Calculated properties

When Li<sub>5</sub>MnN<sub>2</sub> (Pmmm, #47) is calculated with r2SCAN, the largest atom-resolved magnetic moment is 3.18 Bohr magnetons, the J<sub>s</sub> is 0.00 T, the magnitude of the spin polarization at the Fermi level is 0.00 % and the magnetic energy difference ΔE = E<sub>other</sub> − E<sub>FM</sub> (lowest-energy other order) is -180 meV per magnetic atom.
We ran r2SCAN on CrBe<sub>31</sub>C<sub>16</sub> (I-43m, #217) (remark: the magnetic order is undecided) and found that its magnetic moment per atom is 0.08 μB per atom.
When CaPb<sub>2</sub>S<sub>3</sub> (Immm, #71) is calculated with r2SCAN+rVV10, the mean atomic volume is 25.2 Å3/atom.
When a neutral O-site vacancy in calcium tin oxide (CaSnO<sub>3</sub>) (R-3, #148) is calculated with r2SCAN, the change in total cell magnetization due to one vacancy is 0.00 Bohr magnetons.
We ran r2SCAN on Ti3Cr2Si3 (Cmcm) and found that its bulk modulus K is 132 GPa.
When the (120) La<sub>4</sub>Sn<sub>2</sub>NF surface (Pmn2<sub>1</sub>, #31) is calculated with r2SCAN (remark: on (120), N next to La, H to N), the r²SCAN co-adsorption energy of adjacent NH<sub>3</sub> fragments is -1.10 eV.
We ran r2SCAN on Sr<sub>3</sub>AsN (Pnma, #62) and found that its calculated density is 4.43 g/cm^3, its ΔE vs. competing phases is -86 meV/atom and its crystal binding energy relative to isolated atoms is 3.71 eV/atom.
When KNd<sub>2</sub>Co<sub>2</sub>Si<sub>2</sub> (I4/mmm, #139) is calculated with r2SCAN+rVV10 (remark: 4f moments left out; the magnetic order is undecided), the largest atom-resolved magnetic moment is 0.66 Bohr magnetons, the J<sub>s</sub> is 0.08 T, the magnitude of the spin polarization at the Fermi level is 41 % and the magnetic energy difference ΔE = E<sub>other</sub> − E<sub>FM</sub> (lowest-energy other order) is 5 meV per magnetic atom.
When LaPd<sub>2</sub>Ga<sub>3</sub> (P6/mmm, #191) is calculated with PBEsol, the calculated band gap is 0.00 eV.
We ran HSE06 on Y2Cu2O5 (Pnma) and found that its calculated E<sub>g</sub>^dir is 2.69 eV, its calculated density is 5.14 g/cm^3 and its ΔE vs. competing phases is 30 meV/atom.
When HfTa3C4 (Pm-3m) is calculated with r2SCAN, the formation energy per atom is -0.80 eV/atom.
We ran r2SCAN on CoIrSi (Pnma) and found that its bulk modulus K is 251 GPa.
When orthorhombic tungsten semicarbide is calculated with r2SCAN, the shear modulus of elasticity is 176 GPa and the modulus of elasticity in tension is 453 GPa. As measured, W2C (phase not stated) has a Young's modulus of 422 GPa.
When SrTe2O7 (P31) is calculated with r2SCAN, the magnetic moment per atom is 0.00 μB per atom.
We ran r2SCAN on NdCoSiF (P4/nmm) and found that its calculated density is 6.62 g/cm^3, its ΔE vs. competing phases is 44 meV/atom and its density of states at the Fermi energy is 0.51 per eV per atom.
We ran r2SCAN on ZrTe<sub>2</sub>O<sub>8</sub> (C2/m, #12) and found that its bulk modulus K is 120 GPa.
When the (110) TiNb<sub>15</sub>Co<sub>16</sub>Ge<sub>12</sub>Si<sub>4</sub> surface (I-43m, #217) (no spin) is calculated with r2SCAN, the surface energy γ is 2.60 J/m².
When Cs2Hf4Zr2C3O6 (P21/c) is calculated with r2SCAN, the calculated density is 7.98 g/cm^3, the ΔE vs. competing phases is 56 meV/atom, the crystal binding energy relative to isolated atoms is 6.91 eV/atom and the density of states at the Fermi energy is 0.16 per eV per atom.
When the (001) surface of NaCu4Cd2ZnGa4 (P4/mbm) is calculated with r2SCAN, the surface energy γ is 0.92 J/m².
We ran r2SCAN on SrY<sub>2</sub>Sc<sub>2</sub>Si<sub>2</sub>S (P4/mmm, #123) and found that its mean atomic volume is 24.2 Å3/atom.
We ran HSE06 on LiHgAl<sub>3</sub>Si<sub>3</sub>O<sub>12</sub> (P-1, #2) and found that its calculated E<sub>g</sub>^dir is 4.31 eV.
We ran HSE06 on ordered SrHf<sub>0.5</sub>Zr<sub>0.5</sub>O<sub>3</sub> (P2<sub>1</sub>/c, #14) and found that its formation energy per atom is -3.44 eV/atom.
We ran r2SCAN on He at an interstitial site in TiRhAl<sub>5</sub> (P4/mmm, #123) (remark: in a cell of 14 atoms) and found that its E<sub>b</sub> of one added He atom is -1.65 eV and its volume change on inserting one He atom is 4.5 Å³.
When a P substitutional on S in Li<sub>7</sub>Ba<sub>6</sub>Cu<sub>3</sub>MgGe<sub>4</sub>Si<sub>2</sub>S<sub>24</sub> (P2, #3) is calculated with the study of a defect (r2SCAN, against HSE06's band edges), the acceptor-related emission peak energy is 1.13 eV and the defect formation energy E<sub>f</sub> (E<sub>F</sub> at midgap, most favorable chemical potentials) is 1.38 eV.